Simulation summary

At the PBEsol level, ordered SnSe₀.₂Te₀.₈ in I4/mmm shows a theoretical density of 6.514 g/cc, an average nearest-neighbour interatomic distance of 3.068 Å, an a-axis lattice constant of 4.403 Å, a unit cell dimension c of 31.11 Å and an average of the 6 shortest interatomic distances from the Sn site of 3.114 Å.
At the PBE level, gold cadmium antimonide (AuCdSb) in F4̄3m (uniaxial strain ε = +2.4% along [001]) shows a theoretical density of 9.594 g/cc, an average nearest-neighbour interatomic distance of 2.895 Å, a smallest first-neighbour distance of gold of 2.895 Å, a longest center-to-vertex distance in the Au coordination polyhedron of 2.895 Å and a mean transverse normal strain of -0.995 %.
At the PBE+D3(BJ) level, TiWS₃Se in P3m1 shows a theoretical density of 6.105 g/cc, an average nearest-neighbour interatomic distance of 2.431 Å, an a-axis lattice constant of 3.246 Å, a unit cell dimension c of 12.13 Å and an average of the 6 shortest interatomic distances from the W site of 2.427 Å.
At the PBE level, strontium ruthenium niobium oxide (Sr₂RuNbO₆) in P4/mmm shows a theoretical density of 5.957 g/cc, an average nearest-neighbour interatomic distance of 2.137 Å, an a-axis lattice constant of 4.031 Å, a unit cell dimension c of 7.982 Å and an average of the 6 shortest interatomic distances from the Nb site of 1.995 Å.
When ZnSnAs2 (I-42d) is measured, the density is 5.53 g/cm³ (chalcopyrite, pycnometric) and a = 5.851, c = 11.704 Å (chalcopyrite, 298 K). At the PBE level, chalcopyrite zinc tin arsenide in I4̄2d shows a theoretical density of 5.285 g/cc, an average nearest-neighbour interatomic distance of 2.535 Å, an a-axis lattice constant of 5.934 Å, a unit cell dimension c of 11.92 Å and a shortest Sn–X distance (X any atom) of 2.656 Å.
At the rev-vdW-DF2 level, ordered CdS₀.₂₅Se₀.₅Te₀.₂₅ in P4mm shows a theoretical density of 6.630 g/cc, an average nearest-neighbour interatomic distance of 2.753 Å, an a-axis lattice constant of 4.041 Å, a unit cell dimension c of 11.77 Å and an average first-shell bond length around the Cd site of 2.807 Å.
According to PBE, iron platinum boride (FePt₃B₂) in Fmm2 has a theoretical density of 15.51 g/cc, an average nearest-neighbour interatomic distance of 2.321 Å, an a-axis lattice constant of 4.887 Å, a cell parameter along the b axis of 7.779 Å, a unit cell dimension c of 7.467 Å and an average of the 15 shortest interatomic distances from the Pt site of 2.734 Å.
According to r2SCAN, magnesium cadmium tin oxide (MgCd₂SnO₄) in P3m1 has a theoretical density of 5.656 g/cc, an average nearest-neighbour interatomic distance of 2.125 Å, an a-axis lattice constant of 3.489 Å, a unit cell dimension c of 12.02 Å and an average of the 4 shortest interatomic distances from the Sn site of 2.329 Å.
At the LDA level, CdNiF4 in P4/mmm (remark: not the ground state) shows a theoretical density of 6.215 g/cc, an average nearest-neighbour interatomic distance of 2.167 Å, an a-axis lattice constant of 3.580 Å, a unit cell dimension c of 5.151 Å and an average of the 8 shortest interatomic distances from the Ni site of 2.147 Å.
At the PBE+D3(BJ) level, Ag₂ZnSiSe₄ in P3̄m1 shows a theoretical density of 5.831 g/cc, an average nearest-neighbour interatomic distance of 2.480 Å, an a-axis lattice constant of 3.636 Å, a unit cell dimension c of 15.55 Å and an average first-shell bond length around the Se site of 2.518 Å.
In experiments on Cu (Fm-3m), the density is 8.95 g/cm³ (fcc, 293 K) and a = 3.61 Å (cubic). According to PBE, Cu in Fm-3m has a theoretical density of 8.791 g/cc, an average nearest-neighbour interatomic distance of 2.570 Å, an a-axis lattice constant of 3.635 Å and an average of the 12 shortest interatomic distances from the Cu site of 2.570 Å.
According to PBE, intermetallic MnRhHg₂ in Fm3̄m (at 3 gigapascals) has a theoretical density of 13.53 g/cc, an average nearest-neighbour interatomic distance of 2.814 Å and an average of the 8 shortest interatomic distances from the Hg site of 2.814 Å.